At the r2SCAN+U level, Mn₂ZrWO₈ (Cmmm, no. 65) shows a magnetic moment per atom of 0.0 μ_B/atom.

At the r2SCAN meta-GGA level, HfTi₈ (I4/mmm, no. 139) shows a magnetic moment per atom of 0.0 μ_B/atom.

According to r2SCAN+rVV10, Cu₂Br₃Cl (C2/m, no. 12) has a magnetic moment per atom of 0.0 μ_B/atom.

According to r2SCAN+U, orthorhombic lithium vanadyl phosphate has a magnetic moment per atom of 0.0 μ_B/atom.